Simulation summary

Compound	System	Method	Remark	Result
amorphous form of In₂O₃	In atom (bonded to 5 O; 3.33 Å from the defect) at an O vacancy holding two H (charge 0; as two H on metals; the missing O was bonded to 4 In; nearest metals In at 2.1 Å, In at 2.4 Å, In at 2.7 Å, In at 2.8 Å and In at 3.5 Å)	HSE06 on r²SCAN geometries	such values missed their lab check, which had only other elements; a learned potential made the glass; includes a lasting rearrangement of the glass	¹¹⁵In quadrupolar coupling constant C_Q -294 MHz
clean Ge(001)-2×1	reaction AsH3(g) → AsH2* + H* (dissociative adsorption; AsH2 goes to the Ga atom and H to the Ge atom) at the two atoms of one dimer (bare Ge and bare Ga), 2.56 nm² cell	transition-state theory on HSE06-D3(BJ)//r²SCAN+rVV10	r2SCAN+rVV10 missed its lab check on barriers; a higher saddle may lie on the way	log rate (base 10, s⁻¹ per free site) with the gas at 1 Torr as the initial state, at 300 °C 3.0; log rate (base 10, s⁻¹ per free site) with the gas at 1 Torr as the initial state, at 400 °C 3.1; log rate (base 10, s⁻¹ per free site) with the gas at 1 Torr as the initial state, at 500 °C 3.1
WCl6 adsorbed on α-cristobalite SiO2(101) with 4.9 single silanols per nm²	coverage 0.61 per nm², intact	rev-vdW-DF2//r²SCAN+rVV10	the same calculation in r2SCAN+rVV10 missed its lab check	adsorption energy, negative when adsorption is favourable -0.43 eV
O vacancy near the SiO₂/4H-SiC interface on the polar basal-plane faces	interface 2, 4H-SiC (0001̄) (C face)/amorphous SiO₂, d = 3.8 Å into the SiO₂, site bonded to 2 Si atoms	TASK	one site in one model; shallow levels aren't counted	most stable defect charge state at the valence-band edge of 4H-SiC 2 e; stable charge state for EF at the 4H-SiC conduction band minimum 0.00 e